First-principles data

Calculations on TiPtSi (space group Pnma) with PET-OMAD-S (machine-learned potential) yield a volume of 15 Å³ per atom. Calculations on tetragonal CdAgPt2In2 (space group P-4m2, tetragonal) with optB88-vdW yield a volume of 22 Å³ per atom. With DFT-LDA, we obtain for rhombohedral CrCuSi2Te6 (space group R3, rhombohedral) (remark: doubtful: it relaxed to a cell whose proportions differ from the given one's by over 8%) a volume of 25 Å³ per atom. With HSE06 hybrid DFT, we obtain for trigonal Cd6Zn2Se5Te3 (space group P3m1, trigonal) a volume of 30 Å³ per atom.